First-principles data

## non-crystalline In–Ga–Zn oxide with [In]:[Ga]:[Zn] = 1:1:4, H atom (of a hydroxyl; nearest O at 0.983 and 1.82 Å; its O has Ga at 1.91 Å (which has 4 O), Zn at 2.06 Å (3 O), Zn at 2.46 Å (5 O)) at interstitial H (charge -1; as a hydroxyl; nearest metals Ga at 2.4 Å, Zn at 2.5 Å, Zn at 2.6 Å, Ga at 2.8 Å and Ga at 3.0 Å)
LAK on r²SCAN geometries results
remark: such values missed their lab check, which had only other elements; a learned potential made the glass; it may ionize in a larger cell; metals trap two of the electrons, and in HSE06 such forms are almost never as stable as charge +1
quadrupole coupling C_Q of ²H: 0.237 MHz
field-gradient asymmetry η: 0.05

## amorphous Al2O3 with 7.2 OH per nm², reaction O-H* + MoCl5 → O-MoCl4* + HCl at a full inhibitor layer of butylsilane (bound by SiH3(nBu) + H* → SiC4H11* + H2; 2.7 per nm²), less one molecule per cell,, 1.11 nm² cell, gas at 10 Pa
transition-state theory on optB88-vdW//r²SCAN+rVV10 results
remark: not checked against measurements; one patch of a glass that a learned potential made; the slab has a lower form; with estimated vibrations
log10 of the net rate per site in s⁻¹, ignoring competing reactions (250 °C): 2.1
log10 of the net rate per site in s⁻¹, ignoring competing reactions (400 °C): 1.4
log10 of the net rate per site in s⁻¹, ignoring competing reactions (550 °C): 1.0

## clean Si0.75Ge0.25(001)-2×1, band of the Ge-H stretch of GeH3 bonded to Si (one mode per cell) at the reacting site after the step GeH4(g) → GeH3* + H* (at the two atoms of one dimer (bare Si and bare Si)), in-plane cell area of 2.4 nm²
r²SCAN+rVV10 results
remark: not checked against measurements; this method's intensities are noisy on Si and Ge, and weak ones by twofold or more; the product may have lower forms
infrared intensity (per cell, field normal to the surface): 29 km/mol

## non-crystalline In–Ga–Zn oxide with [In]:[Ga]:[Zn] = 3:1:1, O atom (of a hydroxyl; neighbours In at 2.14 Å (which has 4 O), In at 2.25 Å (6 O), In at 2.40 Å (6 O); H at 0.990 Å; 0.99 Å from the defect) at interstitial H (charge +1; as a hydroxyl; nearest metals In at 2.6 Å, In at 2.7 Å, In at 2.8 Å, Ga at 2.8 Å and In at 3.0 Å)
LAK with a full core hole on r²SCAN geometries results
remark: such values missed their lab check; a learned potential made the glass
shift of the onset of the O K-edge absorption (relative to the same atom without the defect): 2.16 eV
shift of the centroid of the O K-edge absorption (relative to the same atom without the defect): 1.01 eV

## Si(100)-(2×1), with one H on each dimer atom, then modified (H replaced by Cl: 5.1 per nm²), recoil ejection of SiCl from the surface, kick along the outward normal to the group SiCl as a whole, which has 3 Si-Si bonds to the surface and whose Si lies 1.93 Å below the highest atom, 1.18 nm² cell at 0 K
PBEsol on r²SCAN geometries results
remark: the same calculation in r2SCAN missed its lab check on differences between elements' cohesive energies
frozen-atom removal energy (to take neutral SiCl far away with every atom frozen): 6.19 eV

## gas-phase reaction AlMe2(OEt) → AlHMe2 + MeCHO
r²SCAN-D4//PBE0-D3(BJ) results
remark: not checked against measurements; the saddle lies below the separated products
activation enthalpy at 298 K (one step): 143.5 kJ/mol

## vacancy of As beside a vacancy of As in free-standing monolayer arsenene (buckled honeycomb)
dielectric-dependent range-separated hybrid r²SCAN results
remark: a lower state was found; such values missed their lab check
transition level above valence band (0/-1): 2.29 eV
transition level below conduction band (0/-1): 0.79 eV
transition level relative to the vacuum level (0/-1): -4.00 eV

## SiC (silicon carbide) in P63mc, No. 186, substitutional N on the C site at the (4,2) single Shockley stacking fault on the (0001) plane, 6H polytype, Zhdanov stacking sequence running towards the silicon face, in the +1 charge state
DFT-r2SCAN results
remark: not checked against measurements
segregation energy (on the site nearest the fault plane, negative if bound, from the side of the polar fault on which the guest's energy is lower): 0.113 eV
segregation energy (on the lowest site near the fault, negative if bound, from the side of the polar fault on which the guest's energy is lower): 0.017 eV

## gaseous Pd(CO)3⁻, doublet, anion of: tricarbonylpalladium
ωB97X-D3(BJ) results
zero-point energy: 0.589 eV
lowest harmonic wavenumber: 51 cm-1
highest harmonic wavenumber: 2036 cm-1

## gallium zinc oxide (amorphous, 5 Ga per 1 Zn), Ga atom (neighbours O at 1.80, 1.84, 1.89 and 1.91 Å; nearest metal Ga at 2.88 Å; 3.98 Å from the defect) at interstitial H (charge 0; as H on metal; nearest metals Zn at 1.9 Å, Ga at 1.9 Å, Ga at 2.2 Å, Ga at 2.9 Å and Zn at 2.9 Å)
DFT-r2SCAN results
remark: a learned potential made the glass; this form is never the stable one in HSE06
net s spin on the atom (in its PAW sphere): 0.002 electrons
net p spin on the atom (in its PAW sphere): 0.005 electrons
net d spin on the atom (in its PAW sphere): 0.003 electrons

## P at the Σ5 [001] symmetric tilt grain boundary with (310) boundary plane in fcc Ir, interstitial solute, 1.07×10¹⁴ atoms/cm²
r²SCAN + Landauer transport results
remark: this method missed its lab check on pure metals' clean boundaries; may not be converged
specific resistance added to the clean boundary's: -0.012 fΩ m²
specific resistance: 0.777 fΩ m²
mean electron reflection probability: 61.4 %
Landauer conductance per area: 0.7899 ×10¹⁵ S/m²

## non-crystalline InGaZnO4 formed by cooling at 270 kelvin per picosecond, O atom (bonded to 1 In, 2 Ga and 1 Zn; 2.84 Å from the defect) at an O vacancy holding one H (charge +1; as H on metal; the missing O was bonded to 2 In and 1 Ga; nearest metals Ga at 1.9 Å, In at 2.1 Å, In at 2.5 Å, Ga at 3.5 Å and In at 3.5 Å)
DFT-r2SCAN results
remark: such values missed their lab check; a learned potential made the glass; the sign means little, as η is near 1
quadrupole coupling C_Q of ¹⁷O: 0.85 MHz
field-gradient asymmetry η: 0.96